DFT results

Sn5TeSe5 in No. 2 by HSE06 => density of states N(E) averaged over approximately EF ± 0.4 eV 0.330 states/eV per atom
Au5Ag in No. 123 by AM05 => density of states N(E) averaged over approximately EF ± 0.4 eV 0.301 states/eV per atom
ZrCu4Zn in F-43m, neutral Cu vacancy, 24-atom cell by r2SCAN => density of states N(E) averaged over approximately EF ± 0.4 eV 0.385 states/eV per atom
Ca2Ir3AuGe4 in No. 115 by HSEsol => density of states N(E) averaged over approximately EF ± 0.4 eV 0.463 states/eV per atom
YCu3P2 in No. 2 by optPBE-vdW => density of states N(E) averaged over approximately EF ± 0.4 eV 0.244 states/eV per atom
Sc3IrGa3 in No. 12, Sn_Ga center (next to 1 Ga and 3 Ir), 1/18 substitution by r2SCAN => density of states N(E) averaged over approximately EF ± 0.4 eV 0.599 states/eV per atom
LaYP2 in No. 166, V_Y^× center, supercell of 28 atoms by r2SCAN+D3(BJ) => density of states N(E) averaged over approximately EF ± 0.4 eV 0.439 states/eV per atom
CdSnS2 in No. 123, Ga_Sn center, 1/8 substitution by HSE12 => density of states N(E) averaged over approximately EF ± 0.4 eV 0.126 states/eV per atom
Ti2VNb2Cr2 in No. 12 by r2SCAN => density of states N(E) averaged over approximately EF ± 0.4 eV 1.278 states/eV per atom, ΔE_mix vs. C2/m Ti3Nb2Cr2 and C2/m V3Nb2Cr2 26.90 meV per atom
Ti2Pt2Pd in P4/mbm by PBEsol => density of states N(E) averaged over approximately EF ± 0.4 eV 0.725 states/eV per atom
Mg5In4Ga in P4/mmm by TASK => density of states N(E) averaged over approximately EF ± 0.4 eV 0.309 states/eV per atom
IrRh2CoO8 in No. 65, N_i^× center, supercell of 24 atoms by r2SCAN => density of states N(E) averaged over approximately EF ± 0.4 eV 0.473 states/eV per atom
titanium diselenide in No. 12, Ta_Ti center, 1/12 substitution by r2SCAN+D3(BJ)-ATM => density of states N(E) averaged over approximately EF ± 0.4 eV 0.343 states/eV per atom
Sr2Ca6IrPd in Fm-3m, neutral Pd interstitial, 30-atom cell by HSE06 => density of states N(E) averaged over approximately EF ± 0.4 eV 0.577 states/eV per atom
Nb3Mo3CN5 in P3m1 by PBEsol => density of states N(E) averaged over approximately EF ± 0.4 eV 0.440 states/eV per atom
WPt9In2 in No. 123, Zn_Pt center (site 1 of 4), 2.78% Zn-doped by r2SCAN-L => density of states N(E) averaged over approximately EF ± 0.4 eV 0.488 states/eV per atom
PdAuSn in I4mm, Cu substituting for Au, 1 in 9 by PBEsol => density of states N(E) averaged over approximately EF ± 0.4 eV 0.362 states/eV per atom
BaSrIn2P2 in No. 74 by HSE06 => density of states N(E) averaged over approximately EF ± 0.4 eV 0.193 states/eV per atom, ΔE_mix vs. P4/nmm SrInP and P4/nmm BaInP 13.43 meV per atom
Sb8Se3 in No. 12, Br_Se center (3-fold site), 1/9 substitution by r2SCAN+D3(BJ) => density of states N(E) averaged over approximately EF ± 0.4 eV 0.238 states/eV per atom
LaB2C in No. 166, V_La^× center (3-fold site), supercell of 48 atoms by TM => density of states N(E) averaged over approximately EF ± 0.4 eV 0.306 states/eV per atom
Hf3Se4Te2 in P3m1, neutral Te vacancy (site 2 of 2), 36-atom cell by rVV10 => density of states N(E) averaged over approximately EF ± 0.4 eV 0.306 states/eV per atom
Zr8Cu2FeNi in No. 89 by HSE06 => density of states N(E) averaged over approximately EF ± 0.4 eV 0.838 states/eV per atom, ΔE_mix vs. I422 Zr4CuNi and I422 Zr4CuFe 2.838 meV per atom
α-hafnium by r2SCAN => density of states N(E) averaged over approximately EF ± 0.4 eV 0.813 states/eV per atom
TiAgCuAl9 in No. 99 by r2SCAN => density of states N(E) averaged over approximately EF ± 0.4 eV 0.388 states/eV per atom